DFT results

Q: What does r²SCAN give for Mg3Hf3Zr (#176)?
A: The electronic density of states near the Fermi level (within about 0.4 eV) is 0.807 states/eV per atom.

Q: What does HISS give for TaIr (Pmma)?
A: The electronic density of states near the Fermi level (within about 0.4 eV) is 0.592 states/eV per atom.

Q: What does r2SCAN+D3(BJ) give for TaW3S8 (Imm2)?
A: The electronic density of states near the Fermi level (within about 0.4 eV) is 0.222 states/eV per atom.

Task: estimate the r²SCAN result for the (11-20) face of Mg2Au4AgAl (#166) (9.1 Å thick layer).
Answer: mean nearest-neighbor separation 2.682 angstrom, z_max − z_min of the slab's atomic positions 7.135 angstrom and smallest interatomic separation 2.566 angstrom

Task: estimate the PBEsol result for a neutral Mn interstitial in Mn4CrO8 (C2/m) (26-atom cell, from the pure elements) (remark: not the ground state).
Answer: defect formation enthalpy ΔH_f -1.22 eV

Task: estimate the PET-OMat-S (machine-learned potential) result for the (100) face of Ti3MoIr2 (#65) (8.7 Å thick layer).
Answer: E_surf 2.42 J/m²

Task: estimate the PBEsol result for an I dopant on a Se site (ISe) in a sheet of SbSeCl (site fraction 1/10).
Answer: workfunction 4.71 eV

Q: What does r²SCAN give for the (110) face of wolframite-type ScNbO4 (3.7 Å thick layer)?
A: The electron affinity is 3.56 eV.

Q: What does PBEsol+DMFT give for MnPdO4 (#12) (remark: not the ground state)?
A: The calculated E_g is 1.73 eV.

Q: What does HSE06 give for MgCd2Zn3Te6 (#25)?
A: The calculated largest E_g near the Fermi energy is 1.988 eV and the calculated electronic gap between occupied and empty levels is 1.988 eV.

Task: estimate the PBEsol result for the (100) surface of NiAg2Al4 (I4mm) (4.3 Å film).
Answer: calculated E_g 0.00 eV

Task: estimate the MS-PBEl result for a (10-10) film of V2W (about 11 Å thick ({211} on the underlying cubic axes), with Cr for the outermost V).
Answer: workfunction 4.16 eV

Q: What does r²SCAN give for a neutral O interstitial in Hg5O4Cl2 (Ibam) (44-atom cell)?
A: The maximum atomic displacement in the host lattice is 0.425 angstrom.

Task: estimate the LDA result for the (10-10) face of Ta2Fe3Co (#194) (12.2 Å thick layer) (remark: doubtful: it includes the strain energy of another functional's geometry).
Answer: E_surf 3.63 J/m²

Task: estimate the SevenNet-l3i5 (machine-learned potential) result for TiIrGe (Pnma).
Answer: cell volume per atom 15.6 Å^3/atom

Q: What does HSE06 give for double perovskite La2FeCoO6 (#148)?
A: The magnetic moment is 0.50 μ_B/atom.

Q: What does r²SCAN give for the (100) face of Ca2PdH4 (#139) (8.8 Å thick layer)?
A: The E_surf is 1.02 J/m².

Q: What does LDA give for YNb17C9 (#160)?
A: The electronic density of states near the Fermi level (within about 0.4 eV) is 0.575 states/eV per atom.

Q: What does PBEsol give for the (110) face of Ba3CaMg2 (#123) (9.0 Å thick layer)?
A: The workfunction is 2.57 eV.

Q: What does PBEsol give for Li6CoO4 (P42/nmc) (remark: doubtful)?
A: The calculated largest E_g near the Fermi energy is 0.569 eV.

Task: estimate the r²SCAN result for Ca substituting for Mg in Mg2C3 (C2/m) (1 in 24).
Answer: energy of substitution -0.64 eV

Task: estimate the r²SCAN result for the (111) face of Sc6Sn2O (#225) (15.3 Å thick layer).
Answer: mean nearest-neighbor separation 2.429 angstrom, z_max − z_min of the slab's atomic positions 12.99 angstrom and smallest interatomic separation 2.211 angstrom

Task: estimate the PBEsol result for a neutral Co vacancy in a sheet of CoCl3 (32-atom cell) (remark: doubtful).
Answer: ionisation energy 6.65 eV

Task: estimate the LDA result for InGa3P4 (#115).
Answer: calculated largest E_g near the Fermi energy 1.089 eV and calculated electronic gap between occupied and empty levels 1.089 eV